Calculated properties

We ran PET-OMat-S (machine-learned potential) on InNiF6 [R-3] (+3% uniaxial strain along [0001], other dimensions held) and found that its strain energy is 3.357 meV per atom and its uniaxial stress (tension positive) is 2.646 GPa.
When Cd$_2$Hg$_2$ZnS$_5$ [I-4m2] (-1.5% biaxial strain in the (001) plane, other dimensions held) is calculated with Stillinger-Weber (force field), the strain energy is 5.464 meV per atom and the average in-plane stress (tensile positive) is -2.520 GPa.
We ran DFT-PBEsol on Y$_2$In$_2$GaN$_5$ [R-3m] (-0.75% biaxial strain in the (10-10) plane) and found that its strain energy is 1.274 meV per atom and its average in-plane stress (tensile positive) is -2.233 GPa.
When chalcopyrite CuInS2 [I-42d] (+2% biaxial strain in the (001) plane) is calculated with DFT-PBEsol, the strain energy is 3.609 meV per atom and the average in-plane stress (tensile positive) is 1.391 GPa.
When Li2CaMgBr4Cl2 [P1] (+2% uniaxial strain along [010], other dimensions held) is calculated with PET-MAD-S 1.6+D3(BJ) (machine-learned potential), the strain energy is 1.466 meV per atom and the uniaxial stress (tension positive) is 0.944 GPa.
When Mg2GaPN4 [Pmn21] (-1.6% biaxial strain in the (001) plane) is calculated with PET-OMat-S (machine-learned potential), the strain energy is 6.220 meV per atom and the average in-plane stress (tensile positive) is -5.668 GPa.
We ran DFT-r2SCAN on delafossite CuGaO$_2$ (+0.8% uniaxial strain along [0001]) and found that its strain energy is 0.975 meV per atom and its uniaxial stress (tension positive) is 3.582 GPa.
We ran DFT-r2SCAN on ordered Mg$_{0.8}$Zn$_{0.2}$O [R-3m] (+1.6% biaxial strain in the (0001) plane, other dimensions held) and found that its strain energy is 6.001 meV per atom and its average in-plane stress (tensile positive) is 6.572 GPa.
When InN [F-43m] (-0.8% biaxial strain in the (001) plane) is calculated with AM05, the strain energy is 0.846 meV per atom and the average in-plane stress (tensile positive) is -1.060 GPa.
We ran AM05 on CsRb$_2$At$_3$ [P-3m1] (+1% biaxial strain in the (0001) plane, other dimensions held) and found that its strain energy is 0.502 meV per atom and its average in-plane stress (tensile positive) is 0.160 GPa.
We ran DFT-r2SCAN on ordered Ge$_{0.6}$Si$_{0.4}$ [R-3m] (+4.5% biaxial strain in the (0001) plane) and found that its strain energy is 49.61 meV per atom and its average in-plane stress (tensile positive) is 7.431 GPa.
We ran DFT-PBEsol on KSr$_2$O$_6$I [R-3] (+1.5% biaxial strain in the (11-20) plane, other dimensions held) and found that its strain energy is 2.832 meV per atom and its average in-plane stress (tensile positive) is 1.890 GPa.
When ordered In$_{0.5}$Ga$_{0.5}$P [P3m1] (-0.75% uniaxial strain along [1-100]) is calculated with GFN1-xTB (tight binding), the strain energy is 0.393 meV per atom and the uniaxial stress (tension positive) is -0.671 GPa.
When ordered GeS$_{0.5}$Te$_{0.5}$ [Cm] (+1% biaxial strain in the (100) plane) is calculated with SevenNet-l3i5 (machine-learned potential) (remark: doubtful: it relaxed to a cell whose proportions differ from the given one's by over 8%), the strain energy is 0.993 meV per atom and the average in-plane stress (tensile positive) is 0.647 GPa.
When ordered PtSe$_{0.5}$S$_{0.5}$ [Fmmm] (-0.75% uniaxial strain along [100]) is calculated with PET-OMAD-S (machine-learned potential), the strain energy is 0.378 meV per atom and the uniaxial stress (tension positive) is -0.827 GPa.
We ran PET-MAD-S 1.6+D3(BJ) (machine-learned potential) on ZrSn3S7Se [P3m1] (+2.25% shear strain between [11-20] and [1-100]) and found that its strain energy is 1.676 meV per atom and its shearing stress is 1.020 GPa.